DFT results

ωB97X-D3(BJ) gives the gas-phase protolysis Pt(acac)2 + (CH3)3CNH2 → Pt((CH3)3CNH)(acac) + Hacac (Hacac: acetylacetone (enol), acac: acetylacetonate) a Pt-N distance (new bond, first product) of 1.86 Å, a Mayer bond index for the Pt-N bond formed in the first product of 1.45, a q_Pt (Hirshfeld, product 1) of 0.24 e, a new H–O bond length in the second product of 1.01 Å and a Mayer bond index for the H-O bond formed in the second product of 0.86.